SCAN+rVV10 gives V3NbFe2 (space group P4/mmm, #123) (remark: doubtful) a DOS near E_F (about ±0.2 eV) of 0.832 states/eV per atom, a spin polarization P close to the Fermi level of 14.81 % and a largest local magnetic moment (spin contribution) of 2.002 μB.

PET-OMAD-S (machine-learned potential) predicts that SrCuSn (space group P6_3/mmc, #194) has an average volume per atom of 26 A^3/atom.

GGA-PBEsol gives HgSbP (space group R3m, #160) a single-crystal elastic constant C44 of 4.36 GPa, a Poisson's ratio (Hill) of 0.361, a polycrystalline longitudinal elastic wave velocity v_l of 2.167 km s⁻¹, a S-wave velocity of the polycrystalline material of 1.010 km s⁻¹ and a Debye temperature derived from elastic moduli of 116.2 K.

GGA-PBEsol gives ordered HgTe0.5S0.5 (space group P4/mmm, #123) a DOS near E_F (about ±0.2 eV) of 0.467 states/eV per atom and a mean Fermi velocity ⟨v_F⟩ of 6.923 10⁵ m/s.